Crystal	Space group	Case	Method	Remark	Result
zirconium tantalum tungsten carbide ZrTaWC3	P-3m1	-2.4% uniaxial strain along [1-100], other dimensions held	DFT-PBE	-	N(E) within ~0.4 eV of E_F 0.313 states/eV per atom
In2Al4N5Sb	P3m1	-1% biaxial strain in the (0001) plane	rev-vdW-DF2	-	N(E) within ~0.4 eV of E_F 0.112 states/eV per atom; E(ε) − E(0) 2.933 meV/atom; direction-averaged in-plane stress σ_ip (positive for tension) -3.198 GPa
SSe3TaW	Pm	+3% uniaxial strain along [100]	DFT-PBE	-	N(E) within ~0.4 eV of E_F 0.322 states/eV per atom
hexagonal CuSe	-	+0.8% uniaxial strain along [0001]	MS2	-	N(E) within ~0.4 eV of E_F 0.332 states/eV per atom
BrNV	P-3m1	-	DFT-PBE	-	N(E) within ~0.4 eV of E_F 0.675 states/eV per atom; spin polarization P close to the Fermi level 31.46 %; max. atomic spin moment m_s 0.860 Bohr magnetons
Mo2SeTe7W2	Pm	+1% biaxial strain in the (001) plane	PBE+D3(BJ)	-	N(E) within ~0.4 eV of E_F 0.348 states/eV per atom; E(ε) − E(0) 2.219 meV/atom; direction-averaged in-plane stress σ_ip (positive for tension) 1.516 GPa
Pd5Hg intermetallic	P3m1	+1% biaxial strain in the (11-20) plane, other dimensions held	optB88-vdW	doubtful	N(E) within ~0.4 eV of E_F 1.228 states/eV per atom
Hf2ZrC3	P21/m	-	DFT (r2SCAN)	-	N(E) within ~0.4 eV of E_F 0.125 states/eV per atom; relative energy vs. P2/m ordering -0.929 meV/atom
Sr3Ru2SnO9	Cmmm	+0.75% biaxial strain in the (001) plane	DFT-PBE	-	N(E) within ~0.4 eV of E_F 0.317 states/eV per atom; spin polarization P close to the Fermi level -22.89 %; max. atomic spin moment m_s 1.426 Bohr magnetons; direction-averaged in-plane stress σ_ip (positive for tension) 2.515 GPa
molybdenum hafnium carbide MoHf2C3	P63mc	-	DFT (r2SCAN)	-	N(E) within ~0.4 eV of E_F 0.502 states/eV per atom; spin polarization P close to the Fermi level 18.84 %; max. atomic spin moment m_s 0.706 Bohr magnetons
Au2CuSn intermetallic	P3m1	at 8 GPa	DFT (LDA)	-	N(E) within ~0.4 eV of E_F 0.358 states/eV per atom
lithium vanadium oxide LiV2O4	P21/m	-	vdW-DF	-	N(E) within ~0.4 eV of E_F 0.540 states/eV per atom; spin polarization P close to the Fermi level 98.62 %; max. atomic spin moment m_s 1.439 Bohr magnetons
AgPd6AuSn4 intermetallic	C2/m	+1% biaxial strain in the (001) plane	DFT-PBEsol	-	N(E) within ~0.4 eV of E_F 0.348 states/eV per atom; E(ε) − E(0) 1.213 meV/atom; direction-averaged in-plane stress σ_ip (positive for tension) 0.986 GPa
delta3-MoN	-	-	r2SCAN+rVV10	-	N(E) within ~0.4 eV of E_F 0.375 states/eV per atom
Sb	P63/mmc	-	DFT (LDA)	doubtful	N(E) within ~0.4 eV of E_F 0.480 states/eV per atom
AuSbBiBr	P3m1	at 2 GPa	DFT-PBE	-	N(E) within ~0.4 eV of E_F 0.492 states/eV per atom
tungsten vanadium oxide WV3O8	C2/m	-	vdW-DF-C09	-	N(E) within ~0.4 eV of E_F 0.511 states/eV per atom; spin polarization P close to the Fermi level 78.47 %; max. atomic spin moment m_s 1.510 Bohr magnetons
NbMo3S8	P-6m2	+0.75% uniaxial strain along [0001]	GFN1-xTB (tight binding)	doubtful: it relaxed to a cell whose proportions differ from the given one's by over 8%	N(E) within ~0.4 eV of E_F 0.227 states/eV per atom; E(ε) − E(0) 0.258 meV/atom; stress along the uniaxial loading direction (positive for tension) 0.627 GPa
hafnium nickel silicide Hf3Ni2Si3	Cmcm	-0.8% biaxial strain in the (010) plane	DFT (r2SCAN)	-	N(E) within ~0.4 eV of E_F 0.434 states/eV per atom; E(ε) − E(0) 1.765 meV/atom; direction-averaged in-plane stress σ_ip (positive for tension) -2.272 GPa
hafnium tantalum niobium carbide Hf2TaNbC4	Cmmm	-	DFT-PBEsol	-	N(E) within ~0.4 eV of E_F 0.287 states/eV per atom
Ag11CuSn4	Fmm2	-1.5% biaxial strain in the (010) plane	DFT-PBEsol	-	N(E) within ~0.4 eV of E_F 0.249 states/eV per atom
tantalum tungsten molybdenum selenide Ta2WMoSe8	Pmm2	+3.6% biaxial strain in the (010) plane	PBE+D3(BJ)	doubtful	N(E) within ~0.4 eV of E_F 0.462 states/eV per atom
tungsten molybdenum nitride W5MoN6	P3m1	-	DFT-PBE	-	N(E) within ~0.4 eV of E_F 0.660 states/eV per atom
barium cadmium tin hydride Ba2CdSnH8	P4mm	-	revPBE+D3	-	N(E) within ~0.4 eV of E_F 0.070 states/eV per atom